| Formula | Space group | Theory | Net moment [μB per atom] |
|---|---|---|---|
| ordered Ga0.75Al0.25N | Pm, no. 6 | r2SCAN+rVV10 | 0.00 |